DFT results

With DFT-PBEsol, we obtain for Ni3Pt3Co3WMn2 in #2 a formation energy of -0.15 eV atom⁻¹.
Calculations on titanium zirconium vanadium nitride (TiZrV2N4) in #156 with DFT-PBEsol yield a mean atomic volume of 11.2 Å^3/atom.